Calculated properties

tetragonal MgZnSe$_2$ [P-4m2, No. 115], selenium-site carbon, an ordered alloy | hybrid DFT (HSE06) (remark: this charge state isn't settled) | minimum C–Zn interatomic distance in charge state 0 2.06 angstrom | off-center displacement of C (charge state 0) 0.17 angstrom | minimum C–Zn interatomic distance in charge state -1 1.99 angstrom | off-center displacement of C (charge state -1) 0.05 angstrom | minimum C–Zn interatomic distance in charge state -2 1.94 angstrom | off-center displacement of C (charge state -2) 0.11 angstrom